DFT results

r2SCAN run on S segregated to the Σ75 (3 -4 0)/(2 -11 10) asymmetric grain boundary (52.2°) in fcc Rh, energetically lowest configuration sampled, 3.69 solute atoms per square nanometre (remark: not checked against measurements) finished: average E_seg per solute atom with respect to the preferred site in bulk Rh, negative if bound = -2.31 eV